Computed values

compound  symmetry  functional  result
cubic PbMgO₃  #221  MACE-MPA-0 (machine-learned potential)  shear modulus (VRH average) 49.38 GPa; Young's modulus (Voigt–Reuss–Hill average) 131.1 GPa; C11 262.0 GPa; C12 58.90 GPa; C44 29.07 GPa; Poisson's ratio (Voigt–Reuss–Hill average) 0.327
NaCu3O2  R-3m  PBEsol  lowest optical phonon frequency at Γ (imaginary shown as negative) 66.17 cm⁻¹